Simulation summary

| crystal | functional | remark | result |
|---|---|---|---|
| AlTaO4(010) on top of As2O5(110) | r²SCAN+rVV10 | - | shortest interfacial contact distance 1.76 Å |
| ZrN(100) on top of CaO(100) | r²SCAN+rVV10 | - | shortest interfacial contact distance 2.33 Å; interface dipole (ID) 1.79 eV |
| Cm AlGa3N4(010) [wurtzite (11-20)] on R-3m CdCN2(01-12) | r²SCAN+rVV10 | - | work of interfacial separation 1.02 J/m2; shortest interfacial contact distance 1.92 Å; interface dipole (ID) 1.45 eV |
| Er(10-10) on top of SrCuAs(11-20), lattice match 3 | r²SCAN+rVV10 | this method failed a lab check: work of separation | work of interfacial separation 1.78 J/m2 |
| Ga0.3125Al0.6875Sb–Al0.625In0.375Sb heterointerface on a (001) Al0.8125Ga0.1875Sb substrate | HSE06 with spin–orbit coupling | - | barrier height for electrons going from Ga0.3125Al0.6875Sb to Al0.625In0.375Sb 0.00599 eV; barrier height for holes going from Ga0.3125Al0.6875Sb to Al0.625In0.375Sb -0.129 eV; computed energy gap of Ga0.3125Al0.6875Sb 1.36 eV; computed energy gap of Al0.625In0.375Sb 1.24 eV |
| Ag(100) on top of Ba3P14(010), lattice match 3 | r²SCAN+rVV10 | this method failed a lab check: work of separation | work of interfacial separation 0.750 J/m2 |
| Pd(111) on top of TaRu(101), lattice match 2 | r²SCAN+rVV10 | - | work of interfacial separation 4.86 J/m2; shortest interfacial contact distance 2.40 Å; work function difference (Pd minus TaRu) 0.592 eV |
| film of CdF2(110) on AlN(11-20) | r²SCAN+rVV10 with HSE06 band edges | - | barrier height for holes going from CdF2 to AlN -2.22 eV; barrier height for electrons going from AlN to CdF2 -2.64 eV |